## yttrium orthoniobate [P2/c, monoclinic], (001) facet, 10.5 Å film
GGA-PBE results
remark: doubtful: it includes the strain energy of another functional's geometry
surface energy γ: 0.75 J/m^2

## platinum digermanide [Pnnm, orthorhombic], (010) facet, 6.3 Å film
GGA-PBE results
surface energy γ: 0.97 J/m^2

## Ga2AsCl [Pmn21], (100) surface, 7.9 Å film
GGA-PBEsol results
remark: doubtful: the cells may differ in a second way, such as a distortion that only some of them made, so their differences needn't come from the stated change
surface energy γ: 0.21 J/m^2

## Na3Bi [Fm-3m], (110) surface, 16.1 Å film
GGA-PBEsol results
surface energy γ: 0.37 J/m^2

## fcc elemental iron [Fm-3m, cubic], (001) facet, 14.0 Å film
GGA-PBE results
remark: not the ground state; doubtful
surface energy γ: 2.54 J/m^2
measured: Fe (γ, Fm-3m): mean surface energy 2.1 J/m² (polycrystal)

## MnCoAlSi [F-43m, cubic], (110) facet, 4.0 Å film
GGA-PBE results
remark: doubtful: it includes the strain energy of another functional's geometry
surface energy γ: 2.01 J/m^2

## B2 nickel monoaluminide, (110) facet, 18.4 Å film
PET-OMat-S (machine-learned potential) results
surface energy γ: 1.57 J/m^2

## TaC [F-43m], (110) surface, 6.8 Å film
GGA-PBEsol results
surface energy γ: 2.40 J/m^2
measured: TaC (phase not stated): mean surface energy 1.29 J/m² (1373 K)

## 9R-ZnS [R3m], (11-20) surface, 3.7 Å film
PET-OMat-S (machine-learned potential) results
surface energy γ: 0.30 J/m^2

## AlCu [P-6m2, hexagonal], (11-20) facet, 7.0 Å film
PET-MAD-S 1.6 (machine-learned potential) results
surface energy γ: 1.35 J/m^2

## lithium hexafluoroplatinate(IV) [P42/mnm, tetragonal], (001) facet, 18.3 Å film
rSCAN results
remark: doubtful: it includes the strain energy of another functional's geometry
surface energy γ: 0.39 J/m^2

## ZrOS [P213], (001) surface, 8.5 Å film
SevenNet-0+D3(BJ) (machine-learned potential) results
surface energy γ: 1.63 J/m^2

## HfMoAs4 [Cm], (010) surface, 5.0 Å film
PET-OMAD-S (machine-learned potential) results
surface energy γ: 1.58 J/m^2

## ScInN2 [P4/mmm, tetragonal], (110) facet, 6.9 Å film
PET-OMat-S (machine-learned potential) results
surface energy γ: 0.89 J/m^2

## W2CSi [P-6m2], (11-20) surface, 5.9 Å film
r²SCAN results
surface energy γ: 2.67 J/m^2

## wolframite-type indium orthotantalate, (001) facet, 7.8 Å film
GGA-PBE results
surface energy γ: 1.27 J/m^2

## α-PbO2-type germanium(IV) oxide, (100) facet, 8.6 Å film
rigid-ion Morse (force field) results
surface energy γ: 2.82 J/m^2

## Ge2SbAuTe5 [P3m1, trigonal], (11-20) facet, 4.3 Å film
GGA-PBE results
surface energy γ: 0.09 J/m^2

## NiFe [R-3m], (10-10) surface, 3.6 Å film
LDA results
remark: doubtful: it includes the strain energy of another functional's geometry
surface energy γ: 3.18 J/m^2

## ZrO2 [P42/nmc], (100) surface, 9.0 Å film
vdW-DF-cx results
remark: doubtful: it includes the strain energy of another functional's geometry
surface energy γ: 1.71 J/m^2
measured: ZrO2 (tetragonal, P42/nmc): mean surface energy 0.9 J/m² (nanostructure, surface enthalpy, nanocrystalline samples, area from XRD crystallite size, oxide melt solution calorimetry)

## L11 CoPt [R-3m, rhombohedral], (11-20) facet, 5.4 Å film
MEAM (force field) results
surface energy γ: 2.31 J/m^2

## Ti2ZnSn [Pmmm, orthorhombic], (110) facet, 11.8 Å film
GGA-PBEsol results
surface energy γ: 1.40 J/m^2

## cubic boron monophosphide, (110) facet, 6.4 Å film
PET-OMAD-S (machine-learned potential) results
surface energy γ: 2.23 J/m^2

## AgPdAl2 [Fm-3m, cubic], (110) facet, 8.9 Å film
GGA-PBE results
surface energy γ: 0.81 J/m^2